DFT results

Compound; Symmetry; Case; Theory; a-axis length [Å]; Lattice constant c [Å]; Calculated density [g/cm³]; Mean distance to the closest neighbouring atom [Å]; Shortest bond length from Sb to its first coordination sphere [Å]; Longest center-to-vertex distance in the Sb coordination polyhedron [Å]
PdNi2InSb; P3m1; at 7.5 GPa; r²SCAN; 4.137; 5.251; 9.823; 2.521; 2.399; 2.859